DFT results

Compound  Space group  System  Functional  Remark  Result  observed
HfTiSi4  F222  (110) surface, 8.5 Å film  GGA-PBE  doubtful: it includes the strain energy of another functional's geometry  surface energy σ 2.22 J m-2  -
tetragonal TiPd2Zn  P4/mmm, #123  -  WC  -  near-Fermi-level density of states (DOS, window half-width ≈ 0.4 eV) 0.851 states/eV per atom  -
hafnium dioxide (HfO2)  -  (100)-cut slab, thickness of about 7 Å, with substitution of the outermost O by Se  GGA-PBEsol  -  mean NN distance 2.169 Å; separation of the outermost nuclei along the surface normal 7.816 Å; nearest-neighbour separation between a substitutional atom and the host film 2.649 Å  -
Sn4S7Se  Pm  Bi substituting for Sn (site 4 of 4), 1 in 8  revPBE+D3(BJ)  doubtful: the moment doesn't fit the electron count, so bands are partly filled on this k-mesh  total spin magnetic moment of the cell 0.541 Bohr magnetons; highest spin moment of any atom 0.088 Bohr magnetons  -
Rh  -  (11-20) film, about 8 Å thick, with Mo for the outermost Rh  GGA-PBE  -  electron work function 4.03 eV  -
rhombohedral zirconium chloronitride (ZrNCl)  R-3m, #166  neutral native chlorine interstitial, 24-atom simulation cell  LDA  doubtful  total spin magnetic moment of the cell 0.500 Bohr magnetons; highest spin moment of any atom 0.226 Bohr magnetons  -
K3Ta2NbO9  P4/mmm  neutral O vacancy (site 2 of 4), 30-atom cell, from the pure elements  r²SCAN  doubtful: it includes the strain energy of another functional's geometry  formation energy E_f 6.01 eV  -
B4N3As  Pmm2  Zn substituting for B (next to 3 N), 1 in 16  r²SCAN  -  near-Fermi-level density of states (DOS, window half-width ≈ 0.4 eV) 0.034 states/eV per atom  -
rhombohedral germanium monoselenide  -  -  TPSS  doubtful: it includes the strain energy of another functional's geometry  E_form -0.26 eV per atom  GeSe (Pnma): formation enthalpy = -50.3 kJ/mol (298.15 K, fluorine combustion calorimetry)
Mo2S3Se  -  phosphorus incorporated on the sulfur sublattice (site 2 of 3) in a sheet, 16.7% P doping  GGA-PBEsol  doubtful  electron work function 5.70 eV  -
trigonal Ge7C  P3m1, #156  neutral native carbon interstitial, 32-atom simulation cell  r²SCAN  -  near-Fermi-level density of states (DOS, window half-width ≈ 0.4 eV) 0.145 states/eV per atom  -
NiAs-type titanium(II) sulfide (10-10)  -  slab thickness = 11.1 Å  GGA-PBEsol  -  surface energy σ 1.30 J m-2  -